Simulation summary

According to PBEsol, a neutral vacancy on the gold sublattice (V_Au) in Mg4Au2Ag3 in P-3m1, #164 (supercell of 36 atoms) has a near-Fermi-level density of states (DOS, window half-width ≈ 0.4 eV) of 0.286 states/eV per atom.

According to PBEsol, a substitutional aluminum impurity at the niobium site (Al_Nb) in A15 Nb3Ir (1 in every 24 substituted) has a near-Fermi-level density of states (DOS, window half-width ≈ 0.4 eV) of 0.730 states/eV per atom.

At the LDA level, RhIn6 in P4/mmm, #123 shows a near-Fermi-level density of states (DOS, window half-width ≈ 0.4 eV) of 0.466 states/eV per atom.

According to PBEsol, a substitutional hafnium impurity at the bismuth site (Hf_Bi) in anti-ThCr2Si2-type La2BiO2 (20% Hf-doped) has a near-Fermi-level density of states (DOS, window half-width ≈ 0.4 eV) of 0.271 states/eV per atom.

At the PBEsol level, a substitutional strontium impurity at the calcium site (Sr_Ca) (14-fold site) in Ca5As3 in P63/mcm, #193 (1 in every 20 substituted) shows a near-Fermi-level density of states (DOS, window half-width ≈ 0.4 eV) of 0.263 states/eV per atom.

At the HSE06 level, a neutral Si vacancy in CaPd2GeSi in P4/nmm (40-atom cell) shows a near-Fermi-level density of states (DOS, window half-width ≈ 0.4 eV) of 0.358 states/eV per atom.

At the PBEsol level, a neutral Rh-on-Ta antisite (next to 6 Pt, 2 Rh and 4 Ta) in Ta6RhPt5 in Immm (36-atom cell) shows a near-Fermi-level density of states (DOS, window half-width ≈ 0.4 eV) of 0.604 states/eV per atom.

At the mBEEF level, Y6AsS5 in C2/m, #12 shows a near-Fermi-level density of states (DOS, window half-width ≈ 0.4 eV) of 0.401 states/eV per atom.

According to LDA+SOC, Si2CSn in Ama2 has a near-Fermi-level density of states (DOS, window half-width ≈ 0.4 eV) of 0.316 states/eV per atom.

At the HSE06 level, a neutral In-on-Ta antisite (site 2 of 2) in Ta3In2Se6 in C2 (33-atom cell) shows a near-Fermi-level density of states (DOS, window half-width ≈ 0.4 eV) of 0.128 states/eV per atom.

According to LAK, Rb2WClBr5 in I4mm, #107 has a near-Fermi-level density of states (DOS, window half-width ≈ 0.4 eV) of 0.809 states/eV per atom.

According to PBEsol, a neutral H vacancy (9-fold site) in GdH3 in P-3c1 (24-atom cell) has a near-Fermi-level density of states (DOS, window half-width ≈ 0.4 eV) of 0.203 states/eV per atom, a net spin magnetisation per cell of 42.8 Bohr magnetons and a maximum site-projected spin moment of 6.872 Bohr magnetons.

At the TM level, a neutral vacancy on the calcium sublattice (V_Ca) in CaRuPd2Ga4 in R-3m, #166 (supercell of 32 atoms) shows a near-Fermi-level density of states (DOS, window half-width ≈ 0.4 eV) of 0.403 states/eV per atom.

According to BEEF-vdW, a substitutional arsenic impurity at the sulfur site (As_S) in a sheet of Cu2VS4 (1 in every 16 substituted) has a near-Fermi-level density of states (DOS, window half-width ≈ 0.4 eV) of 0.376 states/eV per atom.

According to r2SCAN, a neutral vacancy on the nickel sublattice (V_Ni) in RhNiAuIn in F-43m, #216 (supercell of 32 atoms) has a near-Fermi-level density of states (DOS, window half-width ≈ 0.4 eV) of 0.591 states/eV per atom.

At the OFR2 level, a neutral vacancy on the gold sublattice (V_Au) in Ba2Pd4AuSn3 in P-4m2, #115 (supercell of 40 atoms) shows a near-Fermi-level density of states (DOS, window half-width ≈ 0.4 eV) of 0.550 states/eV per atom.

At the LDA level, a substitutional niobium impurity at the hafnium site (Nb_Hf) (12-fold site) in Hf6GeAs2 in P31m, #157 (1 in every 18 substituted) shows a near-Fermi-level density of states (DOS, window half-width ≈ 0.4 eV) of 0.558 states/eV per atom.

According to HISS+SOC, FeCoNi4S8 in I-4m2, #119 (remark: doubtful: the run may have ended in a false, metastable or unconverged electronic or spin state) has a near-Fermi-level density of states (DOS, window half-width ≈ 0.4 eV) of 0.355 states/eV per atom.

According to LDA, MgPtGa3 in I4mm, #107 has a near-Fermi-level density of states (DOS, window half-width ≈ 0.4 eV) of 0.341 states/eV per atom.

At the r2SCAN level, neutral interstitial gold (Au_i) in MgAu5Bi in P4/mmm, #123 (supercell of 28 atoms) shows a near-Fermi-level density of states (DOS, window half-width ≈ 0.4 eV) of 0.322 states/eV per atom.

At the HSE06 level, Ti4Ag3 in I4/mmm, #139 shows a near-Fermi-level density of states (DOS, window half-width ≈ 0.4 eV) of 0.377 states/eV per atom.

At the HSE06 level, a substitutional tin impurity at the indium site (Sn_In) in MnCo2InN in P2/m, #10 (1 in every 6 substituted) (remark: not the ground state; doubtful: the cells may be in different spin or electronic states, so their differences needn't come from the stated change) shows a near-Fermi-level density of states (DOS, window half-width ≈ 0.4 eV) of 0.165 states/eV per atom, a DOS spin polarization near E_F of 31.86 % and a net spin magnetisation per cell of 37 Bohr magnetons.

According to rVV10, NbNi2Te2Se in P21/m, #11 has a near-Fermi-level density of states (DOS, window half-width ≈ 0.4 eV) of 0.635 states/eV per atom, an isotropic shear modulus μ (Hill approximation) of 18.69 GPa, a Young's modulus (Voigt–Reuss–Hill average) of 48.46 GPa and a Poisson's ratio (Voigt–Reuss–Hill average) of 0.296.

At the WC level, Zr3Al2O in P4132 shows a near-Fermi-level density of states (DOS, window half-width ≈ 0.4 eV) of 0.511 states/eV per atom.